First-principles data

| compound | symmetry | case | method | density of states within about 0.4 eV of the Fermi level [states/eV per atom] |
|---|---|---|---|---|
| Hf<sub>2</sub>TaC<sub>3</sub> | C2/m | C2/m atomic arrangement with 50% mixed pairs | r2SCAN meta-GGA | 0.197 |